DFT results

We ran PBE on monoclinic Ga3LuO6 in Cm, #8 and found that its mean distance from the Lu site to its 4 nearest neighbours is 2.197 Å.